Calculated properties

Crystal & Symmetry & System & Theory & Remark & Result \\
\hline
NbP(001) (I4$_{1}$md) on BPO$_{4}$(100) (I$\bar{4}$) & - & - & r2SCAN+rVV10 & - & shortest interfacial contact distance 3.01 angstrom; interface dipole potential step ΔV 0.09 eV \\
In$_{2}$CuAgS$_{4}$ & I$\bar{4}$2m & Mn on the Cu site, in the growth that favours it most & r2SCAN with HSE06 band edges & further charges may be stable & energy of defect formation with the Fermi level at the gap centre 0.07 eV \\
HfIr2Cu & P4/mmm & - & r²SCAN & - & EFG tensor eigenvalue V$_{zz}$ for Hf -9.06 ×10²¹ V/m²; Hf quadrupolar coupling constant C$_{Q}$ (absolute value) 738 MHz; highest Hf NQR frequency 158 MHz; EFG tensor eigenvalue V$_{zz}$ for Ir 12.3 ×10²¹ V/m²; asymmetry parameter of the electric field gradient at Ir 0.70 \\
NiK$_{2}$P$_{2}$ & Cmcm & - & GW (G0W0 from r2SCAN) & - & calculated band gap E$_{g}$ 1.34 eV \\
W$_{2}$Ba$_{3}$O$_{9}$ & R$\bar{3}$c & native O interstitial & r2SCAN with HSE06 band edges & further charges may be stable & FWHM at room temperature of the luminescence from hole capture by a centre of charge -2 0.72 eV \\
LuOs2Al10 & Cmcm & 189Os Mössbauer spectrum & r²SCAN & - & Os Mössbauer isomer shift with respect to the ¹⁸⁹Ir source 0.10 mm/s; Os quadrupole coupling constant -3.54 mm/s; EFG tensor eigenvalue V$_{zz}$ for Os -4.97 ×10²¹ V/m²; asymmetry parameter of the electric field gradient at Os 0.70 \\
IrPrGe & Pnma & - & r²SCAN & - & EFG tensor eigenvalue V$_{zz}$ for Ir -13.2 ×10²¹ V/m²; asymmetry parameter of the electric field gradient at Ir 0.70; Ir quadrupolar coupling constant C$_{Q}$ (absolute value) 260 MHz; highest Ir NQR frequency 140 MHz \\
Mo$_{3}$UCs$_{2}$O$_{12}$ & P2/c & - & r2SCAN+U & - & mean atomic volume 16.4 Å³/atom \\
VSbO$_{5}$ & C2/c & at 600 K & r²SCAN & - & 50% thermal conductivity accumulation frequency 83 cm⁻¹; 90% thermal conductivity accumulation frequency 297 cm⁻¹ \\
Sr$_{5}$Ge$_{2}$Bi & I4/mcm & - & r²SCAN & - & mean atomic volume 34.4 Å³/atom \\
BeCdTe$_{2}$ & Pmn2$_{1}$ & - & HSE06+SOC & - & intrinsic a-axis thermopower at 900 K 498 μV/K; Seebeck tensor component S$_{bb}$ at 900 K without doping -1173 μV/K; intrinsic Seebeck coefficient along the c axis at 900 K 213 μV/K \\
Si & - & O interstitial, in the growth that favours it most & r2SCAN with HSE06 band edges & further charges may be stable & energy of defect formation with the Fermi level at the gap centre 1.73 eV \\
ZnInGaO4 & R3m & Ti on In's site & DD-RSH-CAM & further charges may be stable; this method failed its lab check on such levels & donor level (+1/0) below E$_{c}$ 0.62 eV \\
RhBa$_{4}$SbO$_{8}$ & Cmmm & W on the Sb site, in the growth that favours it most & r2SCAN with HSE06 band edges & further charges may be stable & E$_{form}$ at the VBM (q = +1) -0.92 eV \\
Y4In & C2/m & - & r²SCAN & - & EFG tensor eigenvalue V$_{zz}$ for In 2.72 ×10²¹ V/m²; asymmetry parameter of the electric field gradient at In 0.73; In quadrupolar coupling constant C$_{Q}$ (absolute value) 50.7 MHz; highest In NQR frequency 8.07 MHz \\
Pb2Se5 & P1 & - & r2SCAN+rVV10 & - & one-dimensional r.m.s. amplitude of vibration of lead atoms at 0 K 0.043 angstrom; one-dimensional r.m.s. amplitude of vibration of selenium atoms at 0 K 0.049 angstrom \\
Ir$_{4}$NbCa$_{2}$Ge$_{3}$ & P$\bar{4}$m2 & - & r²SCAN & - & Nb quadrupolar coupling constant C$_{Q}$ (absolute value) 1.24 MHz; highest Nb NQR frequency 0.207 MHz \\
Co5Al3 & Cmmm & - & r2SCAN+SOC & - & E$_{MCA}$ 0.017 meV per magnetic atom; anisotropy field 0.49 T \\
Ir$_{2}$Mg$_{3}$Sr & P6/mmm & - & r²SCAN & - & EFG tensor eigenvalue V$_{zz}$ for Ir -16.0 ×10²¹ V/m²; asymmetry parameter of the electric field gradient at Ir 0.50; Ir quadrupolar coupling constant C$_{Q}$ (absolute value) 315 MHz; highest Ir NQR frequency 164 MHz \\
RuFeO$_{4}$ & I4$_{1}$md & - & r2SCAN+U & - & root mean square atomic displacement (Fe, ∥ c, 298 K) 0.059 angstrom; 298 K rms displacement ⟨u_⊥c²⟩^(1/2) of iron atoms 0.071 angstrom; root mean square atomic displacement (Ru, ∥ c, 298 K) 0.049 angstrom; 298 K rms displacement ⟨u_⊥c²⟩^(1/2) of ruthenium atoms 0.055 angstrom; root mean square atomic displacement (O, ∥ c, 298 K) 0.065 angstrom; 298 K rms displacement ⟨u_⊥c²⟩^(1/2) of oxygen atoms 0.076 angstrom \\
Au$_{12}$Ge & Im$\bar{3}$ & 197Au Mössbauer resonance & r²SCAN & - & gold quadrupole splitting Δ 0.64 mm/s; EFG tensor eigenvalue V$_{zz}$ for Au 5.99 ×10²¹ V/m²; asymmetry parameter of the electric field gradient at Au 0.18 \\
CeFe2H6 & P6/mmm & - & r²SCAN & - & DOS(E$_{F}$) 0.11 per eV per atom; bare Sommerfeld coefficient 2.25 mJ/(mol K²) \\
AuVZr$_{2}$ & P4/mmm & 197Au Mössbauer resonance & r²SCAN & - & gold quadrupole splitting Δ -2.67 mm/s; EFG tensor eigenvalue V$_{zz}$ for Au -25.2 ×10²¹ V/m²; asymmetry parameter of the electric field gradient at Au 0.00 \\
LaS$_{2}$ & Pnma & - & HSE06+SOC & - & thermoelectric power of the undoped crystal at 600 K with density-of-states scattering -1033 μV/K \\